Formula & Space group & System & Method & Remark & Result \\
\hline
monoclinic Li$_{2}$TaNbO$_{6}$ & C2 & - & MS2 & doubtful: it includes the strain energy of another functional's geometry & enthalpy of formation -2.6 eV per atom \\
ScGe2SbSe5 & P3m1 & -2.25% biaxial strain in the (0001) plane & rev-vdW-DF2 & - & out-of-plane strain ε$_{⊥}$ for the (0001) orientation 1.685 % \\